{"formula": "4H-carborundum", "case": "Cl–Ti complex (Cl_{C}–Ti_{Si}), 4H polytype, charge 0, spin 1/2, on the quasi-cubic site of C and the quasi-cubic site of Si, about Cs symmetry, nucleus: Si with 3 C at 1.82 to 1.84 Å and 1 Cl at 2.24 Å, 3.84 Å from the atom with the most spin, mean of 2 alike", "xc": "hybrid DFT (HSE06)", "remark": "the ground state is unsure; the isotropic part lacks core polarization", "²⁹Si principal hyperfine coupling constant (smallest in magnitude) [MHz]": -9.11, "intermediate-magnitude principal value of the ²⁹Si hyperfine tensor [MHz]": -9.23, "²⁹Si A-tensor eigenvalue of greatest magnitude [MHz]": -12.5}